First-principles data

[rev-vdW-DF2] solid C6H12BNO3 (SMILES C1C[N+]23CCO[B-]2(O1)OCC3), molecular crystal, space group Pca21, 4 formula units per primitive cell: mean B-O bond length = 1.456 Å, mean B-N bond length = 1.681 Å, shortest intermolecular O-H contact = 2.32 Å, shortest intermolecular B-H contact = 2.81 Å, shortest intermolecular C-H contact = 2.77 Å